Computed values

diffusion of the Si vacancy along the coincidence interface of tetragonal MoSi2(110) with Si-terminated 3C-SiC(111), matched at 4:9 surface cells, rotated by 0.1°, SiC strained by -2% and -2.3%
functional: DFT (PBEsol)
remark: the same calculation in r2SCAN missed its lab check; an idealized interface
E_seg relative to the same defect in bulk MoSi2 (negative = bound): -0.91 eV

diffusion of the Mo self-interstitial along the coincidence interface of tetragonal MoSi2(110) with TiN(001), matched at 6:12 surface cells, rotated by 1.7°, TiN strained by 2.7% and -3.8%
functional: DFT (r2SCAN)
remark: this method missed its lab check; an idealized interface; the defect's lowest form includes an antisite, and might come apart
E_seg relative to the same defect in bulk MoSi2 (negative = bound): -6.86 eV

diffusion of the Si self-interstitial along the (211) twin boundary in C11b MoSi2
functional: DFT (PBEsol)
remark: not checked against measurements
E_seg relative to the same defect in bulk MoSi2 (negative = bound): -3.98 eV

diffusion of the Mo vacancy along the coincidence interface of tetragonal MoSi2(110) with Ta-terminated WC-type TaN(0001), matched at 4:9 surface cells, rotated by 0.1°, TaN strained by 2.8% and 2.5%
functional: DFT (PBEsol)
remark: the same calculation in r2SCAN missed its lab check; an idealized interface
E_seg relative to the same defect in bulk MoSi2 (negative = bound): -2.12 eV